DFT results

## LaY2Sn (P4/mmm)
r2SCAN results
reflectivity for light of wavelength 450 nm: 44 %
reflectivity for light of wavelength 550 nm: 53 %
reflectivity for light of wavelength 633 nm: 55 %
reflectivity for light of wavelength 650 nm: 56 %

## C4H6N2OS (P2_12_12_1)
r2SCAN+rVV10 results
electron effective mass m*: 5.00 m_0